MgScInTe3 in Cmcm by r2SCAN+rVV10 -> hole mass along the b-axis 0.41 m0, a-axis hole effective mass 0.48 m0, hole effective mass along [001] 1.0 m0
RbSrFe2Br8 in P1 by r2SCAN+U+rVV10 -> hole mass along the b-axis 10 m0
Ca2La3Si3O13 in P63/m by r²SCAN -> hole effective mass in the ab plane 18 m0, hole effective mass along [001] 2.5 m0
C8H9CuN5O3S in P-1 by r2SCAN+rVV10 -> m*h (12° off [110]) 1.4 m0, m*h (19° off [1−10]) 2.6 m0
Tl2HfBr6 in R-3 by r2SCAN+rVV10 -> hole effective mass in the ab plane 1.6 m0, hole effective mass along [001] 4.3 m0
K6Ti2O7 in P21/c by r²SCAN -> hole mass along the b-axis 14 m0, hole effective mass along [001] 16 m0
La4Co3RuO12 in P-1 by r2SCAN+U -> hole effective mass at 5 degrees from the direction perpendicular to the bc plane 1.1 m0, hole effective mass mh* at 5° from [010] 1.2 m0, hole effective mass along [001] 13 m0
BiIBr4 in C2/c by r2SCAN+rVV10 -> hole mass along the b-axis 1.2 m0, m*h (15° off [101]) 1.6 m0, m*h (19° off [10−1]) 3.4 m0
Ag2MnFe2(PO4)3 in C2/c by r2SCAN+U -> hole mass along the b-axis 4.5 m0, effective hole mass along a direction tilted 9° from the c axis 15 m0
AuCrO2 in R-3m by r2SCAN+U -> hole effective mass in the ab plane 0.52 m0, hole effective mass along [001] 4.0 m0
KBiP2S7 in P21/c by r2SCAN+rVV10 -> effective hole mass along a direction tilted 10° from the c axis 3.2 m0, hole mass along the b-axis 3.5 m0, hole effective mass at 10 degrees from the direction perpendicular to the bc plane 9.2 m0
C12H12Cl2CuN8O8 in C2/m by r2SCAN+rVV10 -> hole mass along the b-axis 1.2 m0, a-axis hole effective mass 2.2 m0
Cu4ZnFeGe2S8 in Amm2 by r²SCAN -> hole mass along the b-axis 1.4 m0, hole effective mass along [001] 1.4 m0, a-axis hole effective mass 1.6 m0
TmNpO4 in R-3m by r²SCAN -> hole effective mass in the ab plane 2.6 m0, hole effective mass along [001] 2.1 m0
Na2CrCl2F2 in P-1 by r2SCAN+U -> valence-band hole effective mass at an angle of 4° to a 2.5 m0, m*h (15° off [01−1]) 38 m0
Sr2CoMoO6 in C2/m by r2SCAN+U -> valence-band hole effective mass at an angle of 13° to a 3.5 m0, hole mass along the b-axis 7.5 m0, m* of holes at 13° from the normal to (001) 9.5 m0